Simulation summary

* B5NAs4 (No. 44): HSE06 hybrid DFT formation energy -0.02 eV atom⁻¹
* Sc2RuPd (No. 225): DFT (PBEsol) formation energy -0.76 eV atom⁻¹
* Ti5Nb (No. 191): RPA@r2SCAN formation energy 0.06 eV atom⁻¹
* In2GaAlAs4 (No. 156): PET-OMAD-S (machine-learned potential) formation energy -0.26 eV atom⁻¹